DFT results

transition state of the gas-phase ligand exchange Mo(CH2CHCH2)Cp(CO)2 + TiCl4 → MoCpCl(CO)2 + Ti(CH2CHCH2)Cl3, singlet pathway, elementary step 1 of 2
functional: ωB97X-D3(BJ)
Mo-C distance (bond that the reaction breaks): 2.38 Å
Mo-C Mayer bond order (bond that the reaction breaks): 1.13
Ti-Cl distance (bond that the reaction breaks): 2.35 Å
Ti-Cl Mayer bond order (bond that the reaction breaks): 0.76
Mo-Cl distance (bond that the reaction forms): 2.83 Å
Mo-Cl Mayer bond order (bond that the reaction forms): 0.37

transition state of the gas-phase protolysis MoH2(EtCp)2 + CH3OH → MoH2(CH3O)(EtCp) + EtCpH, singlet path; EtCpH: 1-ethylcyclopentadiene
functional: ωB97X-D3(BJ)
Mo-C distance (breaking bond): 2.16 Å
Mo-C Mayer bond order (breaking bond): 1.96
H-O distance (breaking bond): 1.25 Å
H-O Mayer bond order (breaking bond): 0.38
Mo-O distance (forming bond): 2.11 Å
Mo-O Mayer bond order (forming bond): 0.48

gas-phase ligand exchange MoH2(EtCp)2 + Zn(C2H5)2 → MoH(C2H5)(EtCp)2 + ZnH(C2H5)
functional: ωB97X-D3(BJ)
Mo-C distance (new bond in the first product): 2.24 Å
Mo-C Mayer bond order (new bond in the first product): 0.95
Hirshfeld charge on the Mo in the first product: 0.41 e
Zn-H distance (new bond in the second product): 1.54 Å
Zn-H Mayer bond order (new bond in the second product): 0.94
Hirshfeld charge on the Zn in the second product: 0.41 e